Computed values

[r2SCAN meta-GGA] RbIBr2 (R-3m, No. 166): orientationally averaged effective hole mass (harmonic average) = 1.348 m_0